Q: What does GGA-PBEsol give for Si (space group P21/m)?
A: The min. optical phonon freq. at Γ (imag. as negative) is 55.13 cm-1.

Task: estimate the PBE0 result for GaN (+3% biaxial strain in (10-10), no Poisson relaxation).
Answer: min. optical phonon freq. at Γ (imag. as negative) 145.1 cm-1

Task: estimate the MACE-MPA-0 (machine-learned potential) result for VHfCN (space group I-4m2).
Answer: min. optical phonon freq. at Γ (imag. as negative) -51.11 cm-1

Task: estimate the MACE-MPA-0 (machine-learned potential) result for Ca2CdO3 (space group Immm).
Answer: min. optical phonon freq. at Γ (imag. as negative) 114.6 cm-1

Q: What does HSE06+D3 give for InGa3Te3S (space group P3m1) (under 1.5 GPa pressure)?
A: The min. optical phonon freq. at Γ (imag. as negative) is 21.46 cm-1.

Task: estimate the r²SCAN+D3(BJ)-ATM result for BaIn2O4 (space group I41/amd).
Answer: min. optical phonon freq. at Γ (imag. as negative) 99.01 cm-1, mean clamped-ion dielectric constant 4.017, long-wavelength index of refraction (isotropic average) 2.004 and optical birefringence (extraordinary minus ordinary) 0.000

Q: What does GGA-PBEsol give for TiMoRu6 (space group P4/mmm)?
A: The min. optical phonon freq. at Γ (imag. as negative) is 126.0 cm-1.

Q: What does HSE06 hybrid DFT give for Li2Ga (space group Cmcm)?
A: The min. optical phonon freq. at Γ (imag. as negative) is 79.27 cm-1.

Q: What does SevenNet-l3i5 (machine-learned potential) give for Ge3Si7 (space group Imm2) ([010] axis strained by +1%, remaining dimensions unchanged)?
A: The min. optical phonon freq. at Γ (imag. as negative) is 74.66 cm-1.

Task: estimate the HSE06 hybrid DFT result for RbSnH (space group P21/m).
Answer: min. optical phonon freq. at Γ (imag. as negative) 58.99 cm-1

Task: estimate the HSE06+D3(BJ) result for In4Se3S (space group R3m) (+1% biaxial strain in the (0001) plane).
Answer: min. optical phonon freq. at Γ (imag. as negative) 23.39 cm-1

Task: estimate the GGA-PBEsol result for RbAgSe (space group P63/mmc).
Answer: min. optical phonon freq. at Γ (imag. as negative) 41.71 cm-1

Task: estimate the GGA-PBEsol result for Cs2ScInBr6 (space group R-3).
Answer: min. optical phonon freq. at Γ (imag. as negative) 16.09 cm-1, mean clamped-ion dielectric constant 4.069 and long-wavelength index of refraction (isotropic average) 2.017

Q: What does PET-OMat-S (machine-learned potential) give for Ag2CdI4 (space group I-42m)?
A: The min. optical phonon freq. at Γ (imag. as negative) is 28.52 cm-1.

Task: estimate the HSE06 hybrid DFT result for defect chalcopyrite MnGa2S4 (under biaxial strain of -3% in the (001) plane).
Answer: min. optical phonon freq. at Γ (imag. as negative) 102.8 cm-1

Q: What does r2SCAN meta-GGA give for In2Te3 (space group I41md)?
A: The min. optical phonon freq. at Γ (imag. as negative) is 26.68 cm-1.

Task: estimate the GGA-PBEsol result for Ti2Rh (space group I4/mmm) (under biaxial strain of -1% in the (100) plane).
Answer: min. optical phonon freq. at Γ (imag. as negative) 180.6 cm-1

Q: What does r2SCAN meta-GGA give for YNb2Ge2 (space group I4/mmm)?
A: The min. optical phonon freq. at Γ (imag. as negative) is 137.1 cm-1, the basal-plane ρ_e-ph at room temperature is 10.14 μΩ cm, the c-axis resistivity due to electron-phonon scattering at room temperature is 39.10 μΩ cm, the electron-phonon coupling constant λ is 0.195 and the mean free path l_e of conduction electrons at room temperature is 16.01 nm.

Q: What does GGA-PBEsol give for BaB2SnO6 (space group R-3) (-0.5% biaxial strain in the (0001) plane)?
A: The min. optical phonon freq. at Γ (imag. as negative) is 89.13 cm-1, the mean clamped-ion dielectric constant is 3.300, the long-wavelength index of refraction (isotropic average) is 1.817 and the optical birefringence (extraordinary minus ordinary) is -0.117.

Task: estimate the GGA-PBEsol result for SrMg2PtIn (space group I4mm).
Answer: min. optical phonon freq. at Γ (imag. as negative) 70.39 cm-1, basal-plane ρ_e-ph at room temperature 17.00 μΩ cm, c-axis resistivity due to electron-phonon scattering at room temperature 11.49 μΩ cm, electron-phonon coupling constant λ 0.376 and mean free path l_e of conduction electrons at room temperature 8.863 nm

Q: What does PET-MAD-S 1.6 (machine-learned potential) give for Cs2CaCd2Te4 (space group C2/m)?
A: The min. optical phonon freq. at Γ (imag. as negative) is 41.93 cm-1.

Task: estimate the MACE-MPA-0 (machine-learned potential) result for Lu2Cu2S2TeSe (space group Cm).
Answer: min. optical phonon freq. at Γ (imag. as negative) 56.32 cm-1

Q: What does GGA-PBEsol give for Cd2MgSeTe2 (space group P3m1)?
A: The min. optical phonon freq. at Γ (imag. as negative) is 26.82 cm-1, the Tr(κ_L)/3 at room temperature is 4.054 W m⁻¹ K⁻¹, the κ_L perpendicular to c at room temperature is 4.304 W m⁻¹ K⁻¹ and the mean κ_lat of the monoisotopic crystal at room temperature is 4.118 W m⁻¹ K⁻¹.

Q: What does r2SCAN meta-GGA give for V4FeW3 (space group Im-3m) (shear strain of +3.6% between the [110] and [001] directions)?
A: The min. optical phonon freq. at Γ (imag. as negative) is 139.0 cm-1.